Simulation summary

Within DFT (r2SCAN), Hf$_2$TaNbC$_4$ [P2/m] is found to have an E$_{form}$ of -1.0 eV per atom.
Mn$_2$CoGa [F$\bar{4}$3m] was studied in hybrid DFT (HSE06) (remark: doubtful: the run may have ended in a false, metastable or unconverged electronic or spin state), where its E$_{form}$ equals 0.0 eV per atom.
Lu$_3$C$_2$ [P$\bar{3}$m1] was studied in DFT-PBEsol, where its E$_{form}$ equals -0.4 eV per atom.
V$_5$Cr [P4/mmm] was studied in PET-OMat-S (machine-learned potential), where its E$_{form}$ equals 0.0 eV per atom.
NaAgGa$_2$Te$_4$ [I$\bar{4}$] was studied in AM05, where its E$_{form}$ equals -0.4 eV per atom.
Si$_6$CSn$_2$Ge$_3$ [C2] was studied in hybrid DFT (HSE06), where its E$_{form}$ equals 0.2 eV per atom.
LuAlO$_3$ [R32] was studied in DFT-PBEsol, where its E$_{form}$ equals -3.2 eV per atom.
Ca$_4$AsPO [I4mm] was studied in DFT (r2SCAN), where its E$_{form}$ equals -1.9 eV per atom.
Within MACE-MPA-0 (machine-learned potential), CaCuCN [P4/nmm] is found to have an E$_{form}$ of -0.4 eV per atom.
Within hybrid DFT (HSE06), KGaSi [P6$_3$/mmc] is found to have an E$_{form}$ of -0.1 eV per atom.
Sr$_2$CaMg$_6$N$_6$ [P$\bar{3}$1m] was studied in PET-OMAD-S (machine-learned potential), where its E$_{form}$ equals -0.8 eV per atom.
Within DFT (LDA), Ru$_3$Ir [Pmm2] is found to have an E$_{form}$ of 0.0 eV per atom.
Within DFT-PBEsol, ScZrTaO$_6$ [P4$_2$nm] is found to have an E$_{form}$ of -3.3 eV per atom.
PoAlGaTe$_4$ [I$\bar{4}$] was studied in SCAN+rVV10, where its E$_{form}$ equals -0.3 eV per atom.
Within vdW-DF, K$_3$BAs$_2$ [C2/c] is found to have an E$_{form}$ of -0.5 eV per atom.
RuGe [R$\bar{3}$m] was studied in hybrid DFT (HSE06) (remark: doubtful: it includes the strain energy of another functional's geometry), where its E$_{form}$ equals 0.2 eV per atom.